Computed values

| crystal | symmetry | system | method | remark | result |
|---|---|---|---|---|---|
| clean Pt(111) | - | Mo atom (in MoO2; bonded to 2 O, and to 4 Pt of the surface) of the adsorbed product of the step MoO2Cl* → MoO2* + Cl* (earlier: MoO2Cl2 dissociates at its bond to Cl), coverage 0.94 per nm² | RPBE ΔSCF on r2SCAN+rVV10 geometries | its lab check passed, but had no case like this; the program warned about the relaxation's electronic state; its calibration, in a metal, may not carry over; the product may have lower forms; less sure for a transition metal in a compound | Mo 3d5/2 core-level binding energy relative to EF (calibrated against one experimental peak) 229.18 eV |
| porous organosilicate glass (SiCOH) with a CH3:Si ratio of 2:3 (Si27C18O45H54 model) | - | one Cl2 molecule | transition-state theory on PBE0-D3(BJ) on r2SCAN+rVV10 geometries | not checked against measurements; the glass is a bond-switching model; may hold only below about 10^4 Pa; for the intact gas, which may also react with the glass; uncertain by an order of magnitude or more; a real film may be far more permeable; in some cells what the saddle joins is unconfirmed, or one of the path's saddles is unconfirmed, so the barrier may be too low, or the top is approximate, as no saddle converged, or a lower path may be missing, or the barrier is only a lower bound for its path | log10 permeability in mol/(m s Pa) at 25 °C (dilute-gas limit, median of 5 cells) -10.9 |
| ordered Hf0.5Zr0.5O2 | #7 | O self-interstitial adjacent to substitutional W on the Hf site, an ordered alloy, in its lowest form at each charge | HSE06 | not checked against measurements | charge-state transition level (-/0) referenced to the VBM 3.45 eV; pressure dependence of the (0/-1) level above EV, d(ET − EV)/dP -2 meV/GPa; pressure coefficient of the depth of the (0/-1) charge transition level below the conduction band edge 13 meV/GPa |
| W(110) + 0.9 F nm⁻² (terrace) | - | etch step *WF3 + *F → WF4(g) (the W is an adatom, and takes F from the terrace), 1.13 nm² cell | RPBE//r2SCAN+rVV10 | not checked against measurements | surface reaction energy before product desorption 0.28 eV |
| an antiparallel bilayer of SnSe2 on ZrSe2 in AbC BaC stacking | - | sites lettered from the bottom, anions in capitals, strained to a common lattice | LDA | not checked against measurements | total energy relative to the AbC AcB stacking 24.35 meV per unit cell; distance from the top atomic plane of the lower layer to the bottom atomic plane of the upper layer 2.947 Å; Δφ (electrostatic potential in vacuum, above minus below) -62.8 mV; rigid-layer shear mode frequency 11.3 1/cm; interlayer breathing frequency ωLB in the rigid-layer model 31.0 1/cm |
| fluorine interstitial (F_i) in amorphous In-Zn oxide with In:Zn = 1:2 | - | at a site where it rests at charge -1 as a fluoride ion, with F bonded to Zn at 1.88 Å, Zn at 2.26 Å, Zn at 2.30 Å, Fermi level at the conduction band minimum, against ½F2 | HSE06 (relaxed in HSE06) | a learned potential made the glass; not checked against measurements; one site in one model | energy required to form the defect in charge state -1 -2.57 eV |
| cubic Y2O3 | Ia-3 | Pt on Y's site, on the 24d site with 6 O neighbours at a mean 2.28 Å, in the growth that favours it most, with chemical potentials relative to the elements of 0 eV for Pt and -7.67 eV for Y | r2SCAN with HSE06 band edges | not checked against measurements | E_f(q = -3, EF = E_VBM) 12.64 eV; defect formation enthalpy with the Fermi energy at midgap 2.13 eV |
| OH-terminated amorphous Ta2O5 (4.7 OH nm⁻²) | - | MoO2Cl2 adsorbed on a full inhibitor layer of butanethiol (bound by BuSH + OH* → C4H9S* + H2O; 3.1 per nm²), less one molecule per cell,, 1.27 nm² cell | HSE06-D3(BJ)//r2SCAN+rVV10 | not checked against measurements; one patch of a glass that a learned potential made; the slab has a lower form | adsorption energy for molecular (undissociated) adsorption, negative if favourable -1.12 eV |